DFT results

monoclinic TiLiK2Br6 (space group P2_1/c, no. 14)
functional: r2SCAN+U+rVV10
volume magnetization μ_0M: 0.042 T

cubic Ga2Sc6N (space group Fm-3m, no. 225)
functional: r2SCAN
volume magnetization μ_0M: 0.077 T
spin polarization at the Fermi level: -4 %

FeRhIr2 (space group I4/mmm)
functional: r2SCAN
volume magnetization μ_0M: 0.75 T
spin polarization at the Fermi level: -16 %

tetragonal Zn2NiTi3 (space group P4/mmm, no. 123)
functional: r2SCAN
volume magnetization μ_0M: 0.19 T
spin polarization at the Fermi level: -6 %

rhombohedral Fe9V2Zr (space group R-3m, no. 166)
functional: r2SCAN
volume magnetization μ_0M: 1.16 T
spin polarization at the Fermi level: -28 %

rhombohedral Sn2Ir3Ti2 (space group R3m, no. 160)
functional: r2SCAN
volume magnetization μ_0M: 0.096 T
spin polarization at the Fermi level: 97 %

rhombohedral Ir4ZrSc3 (space group R-3m, no. 166)
functional: r2SCAN
volume magnetization μ_0M: 0.074 T
spin polarization at the Fermi level: 39 %

orthorhombic Fe5V3Ti4 (space group Amm2, no. 38)
functional: r2SCAN
volume magnetization μ_0M: 0.33 T
spin polarization at the Fermi level: 23 %

triclinic Mo2O13P3 (space group P-1, no. 2)
functional: r2SCAN+U
volume magnetization μ_0M: 0.042 T

Y2PtGeSi (space group C2/m)
functional: r2SCAN
volume magnetization μ_0M: 0.056 T
spin polarization at the Fermi level: 53 %

tetragonal Pt4Ni4Fe (space group I4/mmm, no. 139)
functional: r2SCAN
volume magnetization μ_0M: 0.79 T
spin polarization at the Fermi level: -55 %

trigonal Tc3Ca6O14 (space group P3, no. 143)
functional: r2SCAN
volume magnetization μ_0M: 0.038 T

monoclinic Nb2Se3 (space group C2/m, no. 12)
functional: r2SCAN
volume magnetization μ_0M: 0.011 T
spin polarization at the Fermi level: -14 %

trigonal PuTlNaBr6 (space group P-31c, no. 163)
functional: r2SCAN+U
volume magnetization μ_0M: 0.14 T

tetragonal GdCaNa2F8 (space group I-4m2, no. 119)
functional: r2SCAN
volume magnetization μ_0M: 0.44 T
spin polarization at the Fermi level: 99 %

orthorhombic IrY6S4 (space group Cmcm, no. 63)
functional: r2SCAN
volume magnetization μ_0M: 0.020 T
spin polarization at the Fermi level: 0.0 %